First-principles data

K2PbSnAs2(11-20) slab [P3m1], 8.4 Å film | HISS+SOC | electron affinity: 2.60 eV
InSe2 [C2/m], atomically thin sheet, 1 layer | HSE06+D3 | electron affinity: 4.63 eV
Cd3HgS2Se2(11-20) slab [R3m], 8.4 Å film | LDA | electron affinity: 4.66 eV
UCu2P2 [P-3m1], (11-20) surface, 7.7 Å film | HSE06 (remark: doubtful) | electron affinity: 3.58 eV
CsYbI3 [Pnma], (100) surface, 8.6 Å film | r2SCAN | electron affinity: 2.16 eV
BaIn2Te4(100) slab [I422], 4.2 Å film | PBEsol | electron affinity: 3.72 eV
Cs2Pt2NiSe4(110) slab [Fmmm], 5.7 Å film | HSE06 | electron affinity: 3.40 eV
Cs2FeF6(11-20) slab [P-3m1], 12.2 Å film | r2SCAN | electron affinity: 5.85 eV
PbZrF6(110) slab [Cmme], 15.6 Å film | vdW-DF3-opt1 | electron affinity: 3.48 eV
CdZnO2 [Cmc21], (010) surface, 19.0 Å film | r2SCAN+SOC | electron affinity: 5.20 eV
half-Heusler LiZnAs(110) slab [F-43m], 8.3 Å film | r2SCAN+D3(BJ) | electron affinity: 2.71 eV
SbSe2 [C2/m], atomically thin sheet, 4 layers | HSE06+D3 | electron affinity: 3.81 eV